{"compound": "NaBa3NbO6", "space_group": "R-3c", "system": "Ba_i[0] defect, 44-atom supercell, elemental reference states", "method": "SevenNet-0+D3(BJ) (machine-learned potential)", "E_form [eV]": 2.15}
{"compound": "Ba3ScTi2O9", "space_group": "P-3m1", "system": "Sc_Ti[0] defect, 30-atom supercell, elemental reference states", "method": "MACE-MPA-0 (machine-learned potential)", "E_form [eV]": 1.74}
{"compound": "Sn2Ge2Si9C", "space_group": "Cm", "method": "hybrid DFT (HSE06)", "heat of formation [eV atom⁻¹]": 0.20}
{"compound": "delafossite CuGaO2", "space_group": "R-3m", "system": "Mn substituting for Cu, 14.3% Mn", "method": "DFT (r2SCAN)", "lattice constant a [Å]": 2.968, "lattice constant c [Å]": 17.27, "average distance from the dopant site to its 2 nearest neighbors [Å]": 1.904, "relative change in mean atomic volume [%]": 0.884}
{"compound": "ZrPtSSe3", "space_group": "Pm", "system": "S_Pt[0] defect, 24-atom supercell, elemental reference states", "method": "DFT-LDA", "remark": "doubtful: it includes the strain energy of another functional's geometry", "E_form [eV]": 1.57}
{"compound": "RbKPt2O4", "space_group": "Amm2", "method": "DFT-LDA", "density of electronic states g(E) within roughly 0.2 eV on either side of the Fermi level [states/eV per atom]": 0.592}
{"compound": "HfNbIn", "space_group": "I4mm", "system": "(110) face, 22.6 Å slab", "method": "PET-OMAD-S (machine-learned potential)", "γ_surf [J m-2]": 1.74}
{"compound": "BaPb4S5", "space_group": "Immm", "method": "TPSSh", "calculated band gap Eg [eV]": 1.60}
{"compound": "Cs2SbOF5", "space_group": "I4mm", "method": "r2SCAN+D3(BJ)", "heat of formation [eV atom⁻¹]": -2.67}
{"compound": "TaNb2Mo3", "space_group": "Pmma", "method": "optB88-vdW", "density of electronic states g(E) within roughly 0.4 eV on either side of the Fermi level [states/eV per atom]": 0.731}
{"compound": "Mg4YAg", "space_group": "Pmma", "method": "PET-MAD-S 1.6 (machine-learned potential)", "G_Hill [GPa]": 17.00, "Hill-averaged Young's modulus [GPa]": 45.54, "ν (Hill average)": 0.340, "polycrystalline longitudinal elastic wave velocity vl [km s⁻¹]": 4.471, "polycrystalline transverse sound velocity [km s⁻¹]": 2.204, "elastic-constant Debye temperature TD [K]": 258.1}
{"compound": "NiPt7Al4", "space_group": "Pm", "method": "PET-OMat-S (machine-learned potential)", "heat of formation [eV atom⁻¹]": -0.83}
{"compound": "MgHfPd2", "space_group": "Cmmm", "method": "hybrid DFT (HSE06)", "atomic volume [Å3/atom]": 17.6}
{"compound": "Tl5BiTe4", "space_group": "C2/m", "system": "(100) face, 9.6 Å slab", "method": "hybrid DFT (HSE06)", "γ_surf [J m-2]": 0.08}
{"compound": "Ba3SrPt4Te4", "space_group": "C2/m", "method": "hybrid DFT (HSE06)", "heat of formation [eV atom⁻¹]": -1.33}
{"compound": "MnPdNiGa", "space_group": "I-4m2", "system": "(100) face, 7.6 Å slab", "method": "PET-OMat-S (machine-learned potential)", "γ_surf [J m-2]": 1.52}
{"compound": "zinc-blende beryllium sulfide", "system": "Rh_Be defect, 1 out of 27", "method": "DFT (r2SCAN)", "calculated maximum gap around the Fermi energy [eV]": 1.286, "calculated gap between the highest occupied and lowest unoccupied levels [eV]": 0.804, "measured": "undoped BeS (F-43m): band gap = 5.5 eV"}
{"compound": "Sr6S5Se", "space_group": "C2/m", "system": "(010) face, 19.1 Å slab", "method": "DFT (r2SCAN)", "calculated band gap Eg [eV]": 2.47}
{"compound": "Fe9Se8", "space_group": "Fm-3m", "method": "DFT (PBEsol)", "remark": "doubtful", "atomic volume [Å3/atom]": 16.3}
{"compound": "Fr2KAlCl6", "space_group": "Fm-3m", "method": "DFT (PBEsol)", "CBM effective mass [mₑ]": 0.38}
{"compound": "Zr2O2TeS", "space_group": "Imma", "method": "rev-vdW-DF2", "heat of formation [eV atom⁻¹]": -2.46}
{"compound": "Tl4InI5", "space_group": "Immm", "system": "(010) face, 13.7 Å slab", "method": "DFT (PBEsol)", "γ_surf [J m-2]": 0.09}
{"compound": "YTaGe", "space_group": "P4/nmm", "system": "(100) face, 4.0 Å slab", "method": "DFT-LDA", "remark": "doubtful: it includes the strain energy of another functional's geometry", "γ_surf [J m-2]": 1.95}
{"compound": "FeCu2Al4", "space_group": "R-3m", "method": "SevenNet-0 (machine-learned potential)", "G_Hill [GPa]": 36.35, "Hill-averaged Young's modulus [GPa]": 99.53, "single-crystal elastic constant C11 [GPa]": 173.5, "single-crystal elastic constant C12 [GPa]": 102.3, "single-crystal elastic constant C13 [GPa]": 94.91, "single-crystal elastic constant C33 [GPa]": 213.2}